Calculated properties

Al(CH₃CH(CH₂)CH₃)3F surface species on the Al-terminated (110) facet of Al₃Ti / rev-vdW-DF2 (remark: this method missed its lab check) / energy of formation from Al(s), CH₄(g), HF(g) and H₂(g): 4.67 eV
Ru(CH₂CHCH₂)* → Ru* + CH₂CHCH₂* on the Ru(0001) surface / harmonic transition-state theory on RPBE//rev-vdW-DF2 / lg(k_fwd/s⁻¹) at 200 °C: 1.8 / lg(k_fwd/s⁻¹) at 300 °C: 3.5 / lg(k_fwd/s⁻¹) at 400 °C: 4.7 / log10 of the reverse rate constant in s⁻¹ at 300 °C, per site at unit coverages: 8.4